First-principles data

1. Si(100)-(2×1), with one OH and one H on each dimer, and every OH on the same side of the row, band of the O-H stretch of OH bonded to Si (2 modes per cell) at the reacting site before the step O-H* + MoO2Cl2 → O-MoO2Cl* + HCl, 1.2 nm² cell: rev-vdW-DF2 mean length of the stretching bonds 0.974 Å
2. amorphous SiO2 with 4.1 OH/nm², band of the symmetric C-H stretch of CH3 bonded to O (2 modes per cell) at the reacting site after the step O-H* + SiPh(OMe)3 → O-SiPh(OMe)2* + MeOH, 1.5 nm² supercell: r²SCAN+rVV10 (remark: one small patch, and a learned potential made the glass; the product may have lower forms) mean length of the stretching bonds 1.094 Å, Cartesian force constant between the bond's two atoms (along the bond) 29.7 eV/Å²